Computed values

Q: What does LDA+U give for F6 Mn1 Ni1 (11-20) [R-3] (thickness t = 9.9 Å) (remark: doubtful: it includes the strain energy of another functional's geometry)?
A: The specific surface energy is 1.32 J m-2.

Task: estimate the LDA result for As2 In6 N3 P1 (10-10) [P31m] (thickness t = 17.3 Å) (remark: doubtful: it includes the strain energy of another functional's geometry).
Answer: specific surface energy 0.24 J m-2

Q: What does GGA-PBEsol give for the (110) surface of ScHfIrCo [F-43m] (9.0 Å film)?
A: The specific surface energy is 1.85 J m-2.

Task: estimate the r²SCAN result for Mo3 Ta3 W2 (010) [Immm] (thickness t = 11.2 Å).
Answer: specific surface energy 3.10 J m-2

Q: What does HISS give for Ag1 Cl1 Cs2 (001) [Cmcm] (thickness t = 14.6 Å) (remark: doubtful: it includes the strain energy of another functional's geometry)?
A: The specific surface energy is 0.16 J m-2.

Q: What does LDA give for Ba2 Bi2 Sn1 (100) [Cmc2_1] (thickness t = 9.4 Å) (remark: doubtful: it includes the strain energy of another functional's geometry)?
A: The specific surface energy is 0.57 J m-2.

Q: What does r²SCAN+SOC give for Ca1 Ir2 Zn4 (101) [I4/mmm] (thickness t = 12.3 Å) (remark: doubtful: it includes the strain energy of another functional's geometry)?
A: The specific surface energy is 1.55 J m-2.

Q: What does GGA-PBEsol give for Hf3 In1 Ti1 (010) [Cmcm] (thickness t = 11.3 Å)?
A: The specific surface energy is 1.53 J m-2.

Q: What does rev-vdW-DF2 give for the (110) surface of La2ZnIn [P4/mmm] (13.3 Å film) (remark: doubtful: it includes the strain energy of another functional's geometry)?
A: The specific surface energy is 0.94 J m-2.

Q: What does WC give for Al1 Mn1 Pt1 Rh1 (110) [F-43m] (thickness t = 6.4 Å) (remark: doubtful: it includes the strain energy of another functional's geometry)?
A: The specific surface energy is 1.83 J m-2.

Task: estimate the HSE03 result for Co5 Mn1 (110) [P4/mmm] (thickness t = 3.4 Å) (remark: doubtful: it includes the strain energy of another functional's geometry).
Answer: specific surface energy 1.46 J m-2

Q: What does r²SCAN+SOC give for the (110) surface of MoPt4 [I4/mmm] (7.7 Å film)?
A: The specific surface energy is 2.34 J m-2.